Simulation summary

1. amorphous indium gallium oxide with an atomic In:Ga ratio of 1:1, O atom (bonded to 3 In and 1 Ga; 2.89 Å from the defect) at an O vacancy holding one H (charge +1; as H on metal; the missing O was bonded to 4 In; nearest metals In at 2.2 Å, In at 2.3 Å, In at 2.4 Å, In at 2.5 Å and In at 3.7 Å): HSE06 on r2SCAN geometries (remark: such values missed their lab check; a learned potential made the glass) NQCC C_Q for ¹⁷O 2.80 MHz
2. amorphous phase of InGaZnO₄ (3 K/ps quench), O atom (bonded to 1 In, 1 Ga and 1 Zn; 3.00 Å from the defect) at an O vacancy holding one H (charge -1; as H on metal; the missing O was bonded to 2 Ga and 2 Zn; nearest metals Zn at 1.3 Å, Zn at 1.6 Å, Ga at 2.3 Å, In at 2.8 Å and Ga at 3.2 Å): HSE06 on r2SCAN geometries (remark: such values missed their lab check; a learned potential made the glass; it may ionize in a larger cell; metals trap two of the electrons, and in HSE06 such forms are almost never as stable as charge +1) NQCC C_Q for ¹⁷O 5.50 MHz